DFT results

[DFT-r2SCAN] Mo2Rh (I4/mmm): N(EF) = 0.42 per eV per atom
[r2SCAN+rVV10] MnNbTe5 (P21/m): absolute value of the spin moment μS at the Mn site (SOC included) = 3.89 μ_B, spin contribution to the total magnetic moment with SOC = 3.85 μB per formula unit
[DFT-r2SCAN] Zr4Co3Zn (Pmm2): average Bader volume of Zr = 15.2 Å³, average Bader volume of Co = 18.8 Å³, average Bader volume of Zn = 18.9 Å³
[DFT-r2SCAN] KAc2IrO6(O2) (P2/m): ΔEf = -2.03 eV atom⁻¹